Simulation summary

Crystal  Case  Theory  Remark  Result
clean Cu(111) surface  reaction Ru(tmm)(CO)3 → Ru(tmm)(CO)2* + CO* (Ru(tmm)(CO)3 = tricarbonyl(trimethylenemethane)ruthenium) at a full inhibitor layer of aniline (bound by aniline → C6H6N* + ½ H2; 5.4 per nm²), in-plane cell area 1.48 nm², pressure of the gas 10 Pa  transition-state theory on r2SCAN+rVV10  not checked against measurements; a higher saddle may lie on the way; a surface atom is drawn up, over an unknown barrier; an unconfirmed saddle; with estimated vibrations  log10 of the prefactor of the reaction from the adsorbed state in s⁻¹ (250 °C) 12.6; log10 of the rate constant of the reaction from the adsorbed state in s⁻¹ (250 °C) -10.2; log10 of the reverse rate constant in s⁻¹ (250 °C) 10.0; log10 of the forward rate per site in s⁻¹, ignoring the reverse reaction (250 °C) -21.0
AlN(0001), with NH2 on three in four of the top Al atoms and NH3 on the rest, carrying the product of Mo(cht)(CO)3 → Mo(cht)(CO)2* + CO  reaction Mo(cht)(CO)2* + H2 → Mo(cht)(CO)(H2)* + CO, in-plane cell area 1.00 nm², pressure of the gas 10 Pa  transition-state theory on r2SCAN+rVV10  not checked against measurements; the ligand could probably leave far faster unaided; the polar slab has an unscreened field; with estimated vibrations  log10 of the prefactor of the reaction from the adsorbed state in s⁻¹ (250 °C) 11.0; log10 of the rate constant of the reaction from the adsorbed state in s⁻¹ (250 °C) -8.6
amorphous-like RuO2 layer on Ru(0001) with 3.8 surface OH per nm² (modelling Ru's native oxide)  reaction Ru(tmm)(CO)3 → Ru(tmm)(CO)2* + CO (Ru(tmm)(CO)3 = tricarbonyl(trimethylenemethane)ruthenium) at a full inhibitor layer of butanethiol (bound by BuSH + OH* → C4H9S* + H2O; 3.8 per nm²), less one molecule per cell,, in-plane cell area 1.57 nm², pressure of the gas 10 Pa  transition-state theory on r2SCAN+rVV10  not checked against measurements; a spectator ligand has slipped on or left its metal; an unconfirmed saddle; one patch of a glass that a learned potential made; the reference layer relaxed to a lower form; with estimated vibrations  log10 of the prefactor of the reaction from the adsorbed state in s⁻¹ (250 °C) 12.8
distorted bare cubic TaN(100) surface  reaction BuSH → SBu* + H* (by S-H scission, with the H going to the surface's N; BuSH = butanethiol), in-plane cell area 1.54 nm², pressure of the gas 10 Pa  transition-state theory on r2SCAN+rVV10  this method missed its lab check on sticking probabilities; a structure isn't fully relaxed; the ideal slab's distortion is peculiar to this cell; with estimated vibrations  log10 of the prefactor of the reaction from the adsorbed state in s⁻¹ (250 °C) 12.6; log10 of the rate constant of the reaction from the adsorbed state in s⁻¹ (250 °C) 10.3
clean TiN(100)  reaction LaCp3 → La(C5H5)2* + C5H5* (LaCp3 = tris(cyclopentadienyl)lanthanum) at a full inhibitor layer of butanethiol (bound by BuSH → C4H9S* + ½ H2; 5.6 per nm²), less one molecule per cell,, in-plane cell area 1.78 nm², pressure of the gas 10 Pa  transition-state theory on r2SCAN+rVV10  not checked against measurements; from a constrained structure, not a true saddle; the reference layer relaxed to a lower form; with estimated vibrations  log10 of the prefactor of the reaction from the adsorbed state in s⁻¹ (250 °C) 13.1; log10 of the rate constant of the reaction from the adsorbed state in s⁻¹ (250 °C) -41.7
amorphous MoO3 with 4.1 OH per nm² (a model of molybdenum's native oxide)  reaction [C5H4N]H* + Hf(NMe2)4 → [C5H4N]Hf(NMe2)3* + HNMe2 (Hf(NMe2)4 = tetrakis(dimethylamido)hafnium) at a full inhibitor layer of pyridine (bound by pyridine → C5H4N* + H*; 2.0 per nm²), 1.46 nm² cell, gas at 10 Pa  transition-state theory on r2SCAN+rVV10  not checked against measurements; from a constrained structure, not a true saddle; its electronic state is in doubt; one patch of a glass that a learned potential made; with estimated vibrations  log10 of the prefactor of the reaction from the adsorbed state in s⁻¹ (250 °C) 11.8; log10 of the rate constant of the reaction from the adsorbed state in s⁻¹ (250 °C) 10.2
clean Ru(0001) surface  reaction Al(iBu)3 → Al(iBu)2* + iBu* (Al(iBu)3 = triisobutylaluminium) at a full inhibitor layer of butanethiol (bound by BuSH → C4H9S* + ½ H2; 5.7 per nm²), in-plane cell area 1.57 nm², pressure of the gas 10 Pa  transition-state theory on r2SCAN+rVV10  not checked against measurements; a surface atom is drawn up, over an unknown barrier; from a constrained structure, not a true saddle; the top may be a constrained point on the way into the layer; with estimated vibrations  log10 of the prefactor of the reaction from the adsorbed state in s⁻¹ (250 °C) 13.0; log10 of the rate constant of the reaction from the adsorbed state in s⁻¹ (250 °C) -58.4
OH-covered wurtzite CoO(0001) (5.7 bridging OH/nm²) as a model for the native oxide on Co  reaction HfCl4 → HfCl3* + Cl* at a full inhibitor layer of 3-hexyne (bound by hexyne + H* → C6H11*; 2.8 per nm²), less one molecule per cell,, in-plane cell area 1.40 nm², pressure of the gas 10 Pa  transition-state theory on r2SCAN+rVV10  not checked against measurements; with estimated vibrations  log10 of the prefactor of the reaction from the adsorbed state in s⁻¹ (250 °C) 13.1; log10 of the rate constant of the reaction from the adsorbed state in s⁻¹ (250 °C) 10.2
clean a-HfO2 surface  reaction [C2H6N]* + Ru(tmm)(CO)3 → [C2H6N]Ru(tmm)(CO)2* + CO (Ru(tmm)(CO)3 = tricarbonyl(trimethylenemethane)ruthenium) at a full inhibitor layer of (dimethylamino)trimethylsilane (bound by SiMe3(NMe2) → SiC3H9* + C2H6N*; 0.8 per nm²), in-plane cell area 1.19 nm², pressure of the gas 10 Pa  transition-state theory on r2SCAN+rVV10  not checked against measurements; an unconfirmed saddle; one patch of a glass that a learned potential made; with estimated vibrations  log10 of the prefactor of the reaction from the adsorbed state in s⁻¹ (250 °C) 13.1; log10 of the rate constant of the reaction from the adsorbed state in s⁻¹ (250 °C) -9.9
a-Si2N2O (NH2: 1.7 nm⁻², OH: 3.4 nm⁻², NH: 3.4 nm⁻²)  reaction O-[C3H9Si]* + Hf(NMe2)4 → O-Hf(NMe2)3* + [C3H9Si]NMe2 (Hf(NMe2)4 = tetrakis(dimethylamido)hafnium) at a full inhibitor layer of (dimethylamino)trimethylsilane (bound by SiMe3(NMe2) + H* → SiC3H9* + C2H7N; 2.5 per nm²), in-plane cell area 1.18 nm², pressure of the gas 10 Pa  transition-state theory on r2SCAN+rVV10  not checked against measurements; an unconfirmed saddle; its edge-sharing tetrahedra may be unusually reactive; one patch of a glass that a learned potential made; the slab has a lower form; with estimated vibrations  log10 of the prefactor of the reaction from the adsorbed state in s⁻¹ (250 °C) 6.0; log10 of the rate constant of the reaction from the adsorbed state in s⁻¹ (250 °C) -19.7
a-Si3N4 with 4.3 NH2/nm² and 4.3 NH/nm²  reaction N-H* + CCTBA → N-Co2(CO)6(C6H10·H)* (with further changes of bonds; CCTBA = dicobalt hexacarbonyl tert-butylacetylene), in-plane cell area 1.16 nm², pressure of the gas 10 Pa  transition-state theory on r2SCAN+rVV10  this method missed its lab check on sticking probabilities; a higher saddle may lie on the way; a lower path may exist; a lower, reacted state exists; its edge-sharing tetrahedra may be unusually reactive; one patch of a glass that a learned potential made; the slab has a lower form; with estimated vibrations  log10 of the prefactor of the reaction from the adsorbed state in s⁻¹ (250 °C) 14.6; log10 of the rate constant of the reaction from the adsorbed state in s⁻¹ (250 °C) -7.5
clean TiC(100)  reaction [C4H9S]* + Ru(tmm)(CO)3 → [C4H9S]Ru(tmm)(CO)2* + CO (Ru(tmm)(CO)3 = tricarbonyl(trimethylenemethane)ruthenium) at a full inhibitor layer of butanethiol (bound by BuSH → C4H9S* + H*; 2.5 per nm²), in-plane cell area 1.21 nm², pressure of the gas 10 Pa  transition-state theory on r2SCAN+rVV10  not checked against measurements; a spectator ligand has slipped on or left its metal; from a constrained structure, not a true saddle; with estimated vibrations  log10 of the prefactor of the reaction from the adsorbed state in s⁻¹ (250 °C) 10.7; log10 of the rate constant of the reaction from the adsorbed state in s⁻¹ (250 °C) -6.5
clean Mo(110) surface  reaction HfCp2Me2 → Hf(C5H5)2Me* + Me* (HfCp2Me2 = bis(cyclopentadienyl)dimethylhafnium), in-plane cell area 1.12 nm², pressure of the gas 10 Pa  transition-state theory on r2SCAN+rVV10  this method missed its lab check on sticking probabilities; a higher saddle may lie on the way; a lower path may exist; other bonds change too; the adsorbed molecule has a nearly broken bond  log10 of the prefactor of the reaction from the adsorbed state in s⁻¹ (250 °C) 12.2; log10 of the rate constant of the reaction from the adsorbed state in s⁻¹ (250 °C) 12.2
Si0.5Ge0.5(100) with OH on each dimer's Si and H on its Ge, on alternate sides of the row  reaction Ge-H* + MoCl5 → Ge-MoCl4* + HCl at a full inhibitor layer of (dimethylamino)trimethylsilane (bound by SiMe3(NMe2) + H* → SiC3H9* + C2H7N; 3.3 per nm²), less one molecule per cell,, in-plane cell area 1.22 nm², pressure of the gas 10 Pa  transition-state theory on r2SCAN+rVV10  not checked against measurements; an electron may have moved between the precursor and the surface; from a constrained structure, not a true saddle; one random arrangement of the alloy; with estimated vibrations  log10 of the prefactor of the reaction from the adsorbed state in s⁻¹ (400 °C) 12.6; log10 of the rate constant of the reaction from the adsorbed state in s⁻¹ (400 °C) -0.6
clean Rh(111) surface  reaction [C5H14NSi]* + Hf(NMe2)4 → NMe2* + [C5H14NSi]Hf(NMe2)3* (Hf(NMe2)4 = tetrakis(dimethylamido)hafnium) at a full inhibitor layer of (dimethylamino)trimethylsilane (bound by SiMe3(NMe2) → SiC5H14N* + ½ H2; 2.0 per nm²), in-plane cell area 0.99 nm², pressure of the gas 10 Pa  transition-state theory on r2SCAN+rVV10  not checked against measurements; from a constrained structure, not a true saddle; r2SCAN+rVV10's magnetism here may be an artefact; with estimated vibrations  log10 of the prefactor of the reaction from the adsorbed state in s⁻¹ (250 °C) 8.5; log10 of the rate constant of the reaction from the adsorbed state in s⁻¹ (250 °C) -27.3
bare CoSi2(111) slab with a Si-Co-Si top trilayer  reaction MoCl5 → MoCl4* + Cl* at a full inhibitor layer of (dimethylamino)trimethylsilane (bound by SiMe3(NMe2) → SiC5H14N* + H*; 2.7 per nm²), in-plane cell area 1.10 nm², pressure of the gas 10 Pa  transition-state theory on r2SCAN+rVV10  not checked against measurements; from a constrained structure, not a true saddle; includes a rearrangement of the surface; other bonds change too; the adsorbed precursor is ionized, so this holds only at about one per cell; the inhibitors move aside, over an unknown barrier; the top may be a constrained point on the way into the layer; with estimated vibrations  log10 of the prefactor of the reaction from the adsorbed state in s⁻¹ (400 °C) 11.6; log10 of the rate constant of the reaction from the adsorbed state in s⁻¹ (400 °C) 12.9; log10 of the forward rate per site in s⁻¹, ignoring the reverse reaction (400 °C) 4.1